Calculated properties

When the (110) surface of monoclinic Y4N2STe2 (C2/m) (11.1 Å thick film) is calculated with DFT-PBEsol, the IP is 4.8 eV.
When the (10-11) surface of trigonal Rb2Sb2Al2O7 (P-3m1) (12.7 Å thick film) is calculated with MVS, the IP is 5.0 eV.
We ran r2SCAN+D3(BJ)-ATM on the (010) surface of orthorhombic YAlN2 (Pna21) (14.0 Å thick film) and found that its IP is 4.0 eV.
When the (11-20) surface of rhombohedral CdIn4As4Se (R3m) (4.3 Å thick film) is calculated with SOGGA, the IP is 5.1 eV.
We ran HISS on the (100) surface of orthorhombic SnGeSSe (Pmmn) (8.0 Å thick film) and found that its IP is 5.1 eV.
We ran DFT-r2SCAN on the (001) surface of Cs2MgCl4 (I4/mmm) (8.4 Å film) and found that its IP is 6.0 eV.
When the (010) surface of La4N2O3 (C2/m) (5.5 Å film) is calculated with HSE12, the IP is 3.6 eV.
When the (010) surface of monoclinic HgZn2Se3 (Cc) (6.2 Å thick film) is calculated with DFT-HSE06, the IP is 6.1 eV.
We ran HISS on the (11-20) surface of trigonal InGa2AlP4 (P3m1) (3.9 Å thick film) and found that its IP is 6.5 eV.
We ran HSEsol on the (100) surface of tetragonal ThAsS (P4/nmm) (7.9 Å thick film) (remark: doubtful: this k-mesh is coarse for a metal) and found that its IP is 4.7 eV.
We ran DFT-r2SCAN on the (100) surface of Zn2Sn2GeO8 (C2/m) (10.4 Å film) and found that its IP is 7.6 eV.
We ran PBEsol+D3(BJ) on the (0001) surface of hexagonal CdO (P63/m) (7.4 Å thick film) and found that its IP is 5.8 eV.
We ran DFT (LDA) on a sheet of VPt3S2Se6 (Pm) (1 layer) and found that its IP is 5.3 eV.
We ran DFT-HSE06 on the (110) surface of thortveitite-type Co2As2O7 (5.0 Å thick film) and found that its IP is 7.9 eV.
We ran r2SCAN+D3(BJ)-ATM on the (100) surface of tetragonal Fr2TaOCl5 (I4mm) (7.1 Å thick film) and found that its IP is 7.0 eV.
We ran DFT-HSE06 on the (0001) surface of CaIrO3 (R-3) (9.7 Å film) and found that its IP is 5.2 eV.
We ran optB88-vdW on a sheet of Hf5S6Se4 (C2/m) (1 layer) and found that its IP is 6.3 eV.
When a neutral Cl vacancy in a sheet of Ag2HfCl6 (36-atom cell) is calculated with HSE12, the IP is 5.7 eV.
When a Cr substitutional on W in a sheet of ordered W0.5Mo0.5Te2 (1 in every 6 substituted) is calculated with vdW-DF3-opt2, the IP is 5.1 eV.
When the (100) surface of BaCuSF (P4/nmm) (16.1 Å film) is calculated with DFT-PBEsol, the IP is 3.3 eV.
When a thin (11-20)-oriented layer of KScSe2 (thickness: approx. 14 Å, indexing: ordered cell) is calculated with DFT-HSE06, the IP is 4.9 eV.
We ran DFT-r2SCAN on the (100) surface of monoclinic NaO2Cl (C2/c) (5.8 Å thick film) and found that its IP is 5.5 eV.
When a sheet of InGeTe3 (P-31m) (4 layers) is calculated with DFT (LDA), the IP is 5.4 eV.
We ran DFT-HSE06 on the (010) surface of sanguite (KCuCl3) (13.7 Å thick film) (remark: not the ground state) and found that its IP is 6.9 eV.